SnReS4 [Pmma] by DFT-PBEsol (remark: doubtful: the cells may differ in a second way, such as a distortion that only some of them made, so their differences needn't come from the stated change) => DOS within ~0.4 eV of E<sub>F</sub> 0.374 states/eV per atom
Zr4PtCu [I422], -2% biaxial strain in the (100) plane by DFT-r2SCAN => length of lattice vector c 5.179 angstrom, density 8.908 g/cm^3, average distance from each atom to its closest neighbor 2.733 angstrom, shortest center-to-vertex distance in the Cu coordination polyhedron 2.589 angstrom, largest Cu–ligand distance in the first coordination shell 2.869 angstrom, strain perpendicular to the (100) plane 2.622 %
Ga<sub>6</sub>Te<sub>2</sub>Se<sub>3</sub>S [P3m1, no. 156] by r2SCAN+D3(BJ) => cell volume per atom 25.8 Å3/atom
CH<sub>3</sub>SiNO [Pnma, no. 62] by r2SCAN+D4 => theoretical smallest valence-to-conduction band gap at the same k-point 6.284 eV
Ta3N5 [Cmcm], -3% uniaxial strain along [001] by DFT-r2SCAN => harmonic mean of the directional hole effective masses 0.502 m₀, strain energy 13.42 meV per atom, uniaxial stress (tension positive) -11.13 GPa
InCu<sub>2</sub>AgPd<sub>2</sub> [P-6m2, no. 187] by DFT-PBEsol => DOS within ~0.2 eV of E<sub>F</sub> 0.353 states/eV per atom
CdZnMg<sub>4</sub>Se<sub>6</sub> [C2, no. 5] by DFT-HSE06 => theoretical electronic band gap 1.42 eV
AuAgNa<sub>2</sub>Se<sub>2</sub> [P-6m2, no. 187] by DFT-HSE06 => theoretical electronic band gap 0.00 eV
FeRu<sub>2</sub>Ti<sub>3</sub> [P4/mmm, no. 123], P = 3 GPa by MACE-MPA-0 (machine-learned potential) => cell volume per atom 13.9 Å3/atom
C<sub>4</sub>H<sub>5</sub>N<sub>3</sub>O<sub>2</sub> [P1, no. 1], P = 6 GPa by HSE06+D3(BJ) => theoretical electronic band gap 3.03 eV
Tl<sub>4</sub>Fe<sub>5</sub>Mn [P4/mmm, no. 123], lattice fixed to that of MnFe<sub>5</sub>Al<sub>4</sub> by DFT-HSE06 (remark: doubtful: a control may not isolate what it is meant to, or may not be quite as described) => magnetization M 1.61 Bohr magnetons per atom
Ga<sub>2</sub>CuRh<sub>4</sub>Mn [P4/mmm, no. 123] by DFT (LDA) => E<sub>f</sub> -0.40 eV/atom
Fe5RhPt2 [P3m1] by PBEsol+DMFT => theoretical electronic band gap 0.00 eV
Zn<sub>2</sub>AuCuY<sub>4</sub> [Pmm2, no. 25] by DFT-PBEsol => cell volume per atom 21.5 Å3/atom
TaRbCl<sub>6</sub> [R-3m, no. 166] by DFT-PBEsol (remark: doubtful: two programs disagree under PBEsol) => cell volume per atom 29.4 Å3/atom
AlMn<sub>3</sub>B<sub>4</sub> [Pmmm, no. 47] by DFT (LDA) => magnetization M 0.22 Bohr magnetons per atom